First-principles data

[GGA-PBEsol] wurtzite AlP (space group P63mc), +1.12% shear strain between [11-20] and [0001]: calculated VBM–CBM gap = 1.8 eV [expt.: unstrained AlP (cubic, F-43m): band gap 2.42 eV]
[r²SCAN] CSi7 (space group P-4m2): incompressibility = 111 GPa
[MACE-MPA-0 (machine-learned potential)] Ga4Al3As7 (space group No. 8), biaxially strained by -1.2% in the (100) plane: total energy per atom referenced to zero strain = 3.192 meV per atom, average in-plane normal stress (+ tensile, − compressive) = -1.837 GPa
[RPBE] LiIrF6 (space group No. 148): average DOS within approximately ±0.2 eV of the Fermi level = 0.829 states/eV per atom, spin polarization near the Fermi level = -100 %, highest spin magnetic moment among all atomic sites = 0.895 Bohr magnetons
[r²SCAN] HfWC2 (space group No. 166), ε_biax = +2.4% in the (11-20) plane, all other strains zero: average DOS within approximately ±0.2 eV of the Fermi level = 0.274 states/eV per atom, average vF = 6.138 10⁵ m/s, total energy per atom referenced to zero strain = 29.36 meV per atom, average in-plane normal stress (+ tensile, − compressive) = 16.67 GPa
[r2SCAN+rVV10] CrMoN2 (space group No. 156), lattice fixed to that of WMoN2: total magnetic moment per atom = 0.5 μB/atom
[GGA-PBE] PbF2 (space group No. 225): unit-cell parameter a = 5.995 angstrom, density = 7.560 g/cm³, average nearest-neighbor distance ⟨dNN⟩ = 2.596 angstrom [expt.: a = 5.94 Å (β, fluorite), density 7.76 g/cm³ (fluorite, 298 K, X-ray density)]
[GGA-PBE] VNb2TaO8 (space group No. 10), ε_biax = -1.5% in the (100) plane, all other strains zero: average nearest-neighbor distance ⟨dNN⟩ = 1.961 angstrom
[HSEsol] CaZnBr4, nanosheet: ionisation energy = 8.2 eV
[GGA-PBE] As2Se3, nanosheet, uniaxially strained in-plane by +2.4%, normal to a shortest lattice vector: unit-cell parameter a = 3.764 angstrom, b-axis lattice constant = 9.940 angstrom, average nearest-neighbor distance ⟨dNN⟩ = 2.520 angstrom, thickness d from the bottommost to the topmost atom = 5.705 angstrom, distance from selenium to the closest atom in its first coordination shell = 2.426 angstrom, longest Se–X distance (X = first-shell neighbor) = 2.827 angstrom
[PET-OMAD-S (machine-learned potential)] Pd2LiBi (space group No. 225): polycrystalline shear modulus in the Voigt-Reuss-Hill approximation = 13.89 GPa, Hill Young's modulus EH = 39.79 GPa, C11 = 102.0 GPa, C12 = 96.67 GPa, C44 = 34.62 GPa, Poisson's ratio νH in the Hill approximation = 0.433
[GGA-PBE] TaSbO5 (space group Amm2), -2.4% uniaxial strain along [010]: directional harmonic mean hole mass ⟨1/mh*⟩⁻¹ = 2.144 m_0